Calculations on B2 VMn with r²SCAN yield a first moment of the normalized vanadium partial phonon density of states of 237 cm^-1 and a first moment of the normalized manganese partial phonon density of states of 205 cm^-1.
With r²SCAN, we obtain for Na2ZnSi2O6 (Fdd2) a first moment of the normalized sodium partial phonon density of states of 192 cm^-1, a first moment of the normalized zinc partial phonon density of states of 193 cm^-1, a first moment of the normalized silicon partial phonon density of states of 590 cm^-1 and a first moment of the normalized oxygen partial phonon density of states of 498 cm^-1.
Calculations on Mg2GeSiN4 (Pmn2_1) with r²SCAN yield a first moment of the normalized magnesium partial phonon density of states of 349 cm^-1, a first moment of the normalized germanium partial phonon density of states of 276 cm^-1, a first moment of the normalized silicon partial phonon density of states of 515 cm^-1 and a first moment of the normalized nitrogen partial phonon density of states of 603 cm^-1.
Calculations on LaAsS (Pnma) with r²SCAN yield a first moment of the normalized lanthanum partial phonon density of states of 117 cm^-1, a first moment of the normalized arsenic partial phonon density of states of 140 cm^-1 and a first moment of the normalized sulfur partial phonon density of states of 223 cm^-1.
With r2SCAN+U, we obtain for LiMnO2 (Pmmn) a first moment of the normalized lithium partial phonon density of states of 321 cm^-1, a first moment of the normalized manganese partial phonon density of states of 283 cm^-1 and a first moment of the normalized oxygen partial phonon density of states of 425 cm^-1.
Calculations on GdFe4B (P6/mmm) with r²SCAN yield a first moment of the normalized gadolinium partial phonon density of states of 113 cm^-1, a first moment of the normalized iron partial phonon density of states of 214 cm^-1 and a first moment of the normalized boron partial phonon density of states of 489 cm^-1.
With r²SCAN, we obtain for NaPr(SeO4)2 (P-1) a first moment of the normalized sodium partial phonon density of states of 136 cm^-1, a first moment of the normalized praseodymium partial phonon density of states of 137 cm^-1, a first moment of the normalized selenium partial phonon density of states of 340 cm^-1 and a first moment of the normalized oxygen partial phonon density of states of 443 cm^-1.
With r2SCAN+rVV10, we obtain for Bi4SnSe7 (P-3m1) a first moment of the normalized bismuth partial phonon density of states of 73 cm^-1, a first moment of the normalized tin partial phonon density of states of 80 cm^-1 and a first moment of the normalized selenium partial phonon density of states of 119 cm^-1.
Calculations on NbNiGe (Pnma) with r²SCAN yield a first moment of the normalized niobium partial phonon density of states of 173 cm^-1, a first moment of the normalized nickel partial phonon density of states of 196 cm^-1 and a first moment of the normalized germanium partial phonon density of states of 214 cm^-1.
With r2SCAN+U, we obtain for LiMoO2 (R-3m) a first moment of the normalized lithium partial phonon density of states of 290 cm^-1, a first moment of the normalized molybdenum partial phonon density of states of 217 cm^-1 and a first moment of the normalized oxygen partial phonon density of states of 432 cm^-1.
Calculations on RbUO3Cl (P21/m) with r²SCAN yield a first moment of the normalized rubidium partial phonon density of states of 73 cm^-1, a first moment of the normalized uranium partial phonon density of states of 146 cm^-1, a first moment of the normalized oxygen partial phonon density of states of 397 cm^-1 and a first moment of the normalized chlorine partial phonon density of states of 138 cm^-1.
Calculations on Al5P3S3 (Pmm2) with r²SCAN yield a first moment of the normalized aluminum partial phonon density of states of 317 cm^-1, a first moment of the normalized phosphorus partial phonon density of states of 312 cm^-1 and a first moment of the normalized sulfur partial phonon density of states of 250 cm^-1.
Calculations on La2CuZnAs2O2 (P-4m2) with r²SCAN yield a first moment of the normalized lanthanum partial phonon density of states of 132 cm^-1, a first moment of the normalized copper partial phonon density of states of 110 cm^-1, a first moment of the normalized zinc partial phonon density of states of 133 cm^-1, a first moment of the normalized arsenic partial phonon density of states of 148 cm^-1 and a first moment of the normalized oxygen partial phonon density of states of 371 cm^-1.
Calculations on Nd4O4Se3 (Amm2) with r²SCAN yield a first moment of the normalized neodymium partial phonon density of states of 138 cm^-1, a first moment of the normalized oxygen partial phonon density of states of 398 cm^-1 and a first moment of the normalized selenium partial phonon density of states of 128 cm^-1.
With r²SCAN, we obtain for SrAuF6 (P-1) a first moment of the normalized strontium partial phonon density of states of 105 cm^-1, a first moment of the normalized gold partial phonon density of states of 169 cm^-1 and a first moment of the normalized fluorine partial phonon density of states of 292 cm^-1.
With r²SCAN, we obtain for ScAl3N4 (Cm) a first moment of the normalized scandium partial phonon density of states of 325 cm^-1, a first moment of the normalized aluminum partial phonon density of states of 409 cm^-1 and a first moment of the normalized nitrogen partial phonon density of states of 581 cm^-1.